DFT results

BaPdAgIn (space group R3m, rhombohedral); DFT (r2SCAN); density of states at the Fermi energy: 0.52 per eV per atom
ScZrAg<sub>6</sub> (space group Pmm2, orthorhombic); DFT (r2SCAN); density of states at the Fermi energy: 0.53 per eV per atom
CaAg<sub>6</sub>Au<sub>6</sub> (space group Immm, orthorhombic); DFT (r2SCAN); density of states at the Fermi energy: 0.28 per eV per atom
BaCoGa2 (space group Cmcm); DFT (r2SCAN); density of states at the Fermi energy: 0.45 per eV per atom
Ca2Cu3ZnAl4 (space group P-4m2); DFT (r2SCAN); density of states at the Fermi energy: 0.41 per eV per atom
Sr<sub>3</sub>PdGa<sub>3</sub>Ge<sub>2</sub> (space group P-62m, hexagonal); DFT (r2SCAN); density of states at the Fermi energy: 0.43 per eV per atom
Ir2PtZn4 (space group Cmmm); DFT (r2SCAN); density of states at the Fermi energy: 0.37 per eV per atom
Y<sub>6</sub>SiAs<sub>2</sub>S<sub>3</sub> (space group C2/m, monoclinic); DFT (r2SCAN); density of states at the Fermi energy: 0.25 per eV per atom
Ag<sub>7</sub>Se<sub>3</sub>F (space group Cm, monoclinic); DFT (r2SCAN); density of states at the Fermi energy: 0.14 per eV per atom
K<sub>8</sub>Au<sub>2</sub>OSe (space group Cmmm, orthorhombic); DFT (r2SCAN); density of states at the Fermi energy: 0.28 per eV per atom
Tc2O3Br4 (space group C2/m); r²SCAN+rVV10; density of states at the Fermi energy: 0.11 per eV per atom
La<sub>2</sub>Pt<sub>15</sub>Ag<sub>2</sub> (space group R-3m, rhombohedral); DFT (r2SCAN); density of states at the Fermi energy: 0.69 per eV per atom